Computed values

We ran GGA-PBEsol on VIrCoAl in F-43m (remark: without LO-TO splitting) and found that its highest optical phonon frequency at Γ is 339 cm-1.
When RbLi2InCl6 in R-3 is calculated with PET-OMAD-S+D3(BJ) (machine-learned potential) (remark: without LO-TO splitting), the highest optical phonon frequency at Γ is 329 cm-1.